First-principles data

1. rhombohedral Ba-Rh-Pt compound Ba$_8$RhPt$_3$ (space group R$\bar{3}$m), neutral oxygen interstitial (O$_\text{i}$), vs. pure elements, 24 atoms/cell: MS0 (remark: doubtful: it includes the strain energy of another functional's geometry) formation energy -3.84 eV
2. Hf2Zr2O (space group P4/mmm), neutral Hf vacancy (14-fold site), 40-atom cell, from the pure elements: r2SCAN+SOC (remark: doubtful) formation energy 2.54 eV
3. triclinic Sr$_3$Ga$_3$N$_5$ (strontium gallium nitride) (space group P$\bar{1}$), neutral missing gallium atom (v$_\text{Ga}$) (site 1 of 3), vs. pure elements, 44 atoms/cell: r2SCAN+D3(BJ) formation energy 5.51 eV
4. monoclinic BaSn$_5$Te$_6$ (barium tin telluride) (space group C2/m), neutral missing tellurium atom (v$_\text{Te}$) (site 2 of 2), vs. pure elements, 36 atoms/cell: rev-vdW-DF2 (remark: doubtful: it includes the strain energy of another functional's geometry) formation energy 2.09 eV
5. hexagonal Y-Co-In compound Y$_8$CoIn$_3$ (space group P6$_3$mc), neutral cobalt-on-indium antisite defect (Co$_\text{In}$), vs. pure elements, 24 atoms/cell: r²SCAN formation energy 2.32 eV
6. trigonal Ti$_2$TaW$_2$N$_5$ (titanium tantalum tungsten nitride) (space group P3m1), neutral tantalum-on-tungsten antisite defect (Ta$_\text{W}$) (site 2 of 2), vs. pure elements, 40 atoms/cell: MACE-MPA-0 (machine-learned potential) formation energy -1.51 eV
7. trigonal Sr$_3$NbAl$_2$O$_9$ (strontium niobium aluminum oxide) (space group P$\bar{3}$m1), neutral missing strontium atom (v$_\text{Sr}$) (site 2 of 2), vs. pure elements, 45 atoms/cell: optB86b-vdW (remark: doubtful: it includes the strain energy of another functional's geometry) formation energy 9.08 eV
8. cubic LaCu$_7$O$_{12}$ (lanthanum copper oxide) (space group Im$\bar{3}$), neutral lanthanum-on-copper antisite defect (La$_\text{Cu}$) (6-fold site), vs. pure elements, 40 atoms/cell: HSE (remark: doubtful: it includes the strain energy of another functional's geometry) formation energy -6.22 eV